Simulation summary

sinoite (N$_2$OSi$_2$), start: r²SCAN | G0W0@r2SCAN | smallest direct energy gap from single-shot GW with r²SCAN orbitals and eigenvalues: 7.63 eV | G₀W₀/r²SCAN gap difference E$_g$(direct) − E$_g$(fundamental): 0.00 eV
Sr2IrTaO6 (P63/mmc) | r2SCAN | atomic volume: 13 Å^3/atom
Cs3Li2GeAs3 (C2/m) | rev-vdW-DF2 | formation enthalpy: -0.6 eV per atom
Ba$_3$O$_4$Pt (Cmm2) | HSEsol | atomic volume: 18 Å^3/atom
CoMgO$_4$Sn (Imma) | r2SCAN | net spin moment: 0.0 Bohr magnetons per atom
NiPt6Zn2 (C2/m) | r2SCAN | bulk modulus B: 223 GPa
Ge$_2$Ni$_2$Tb (I4/mmm) | r2SCAN | atomic volume: 16 Å^3/atom
BrHfIN$_2$Zr (P2$_1$/m) | HSE06 | calculated energy gap: 2.1 eV
Bi$_4$Y (R$\bar{3}$m) | r2SCAN | crystal density: 9.12 g/cm^3 | energy relative to the most stable decomposition products: 334 meV atom⁻¹ | atomisation energy per atom: 2.77 eV per atom | total DOS at the Fermi energy: 0.96 per eV per atom
Co$_3$Mn$_2$Sb$_4$ (P4$_2$/m) | r2SCAN | net spin moment: 1.2 Bohr magnetons per atom
Cs3Cu6ReSe8Te4Ti2 (P1, No. 1) | r2SCAN | shear modulus μ: 11 GPa | Young's modulus: 28 GPa
Ag$_4$AlGa$_3$Te$_8$ (P$\bar{4}$), hydrogen interstitial | the study of a defect (r2SCAN+rVV10, against HSE06's band edges) | defect formation energy at mid-gap under the most favorable growth conditions: 1.89 eV
Mg2CdAs2 (Pmma), (201) surface | r2SCAN | ionisation energy: 4.0 eV
Al$_3$CaInO$_{16}$Si$_5$ (P$\bar{1}$) | r2SCAN+rVV10 | formation enthalpy: -3.0 eV per atom
In$_2$PdPt (Fm$\bar{3}$m) | r2SCAN+rVV10 | net spin moment: 0.0 Bohr magnetons per atom
Ba$_4$Bi$_2$GaInO$_{12}$ (R$\bar{3}$) | r2SCAN | atomic volume: 15 Å^3/atom